| Compound | Space group | Case | Theory | Shortest I-Cu interatomic distance [Å] | Shortest I-Al interatomic distance [Å] |
|---|---|---|---|---|---|
| tetragonal copper dialuminide | I4/mcm, tetragonal | interstitial iodine (Iᵢ), alternative low-energy site, I kicks out a host Al atom and occupies its site, coordinated by 4 Cu and 12 Al, 0.18 Å from the nearest ideal Al position, with host Al displaced off-lattice | DFT-r2SCAN | 2.71 | 2.98 |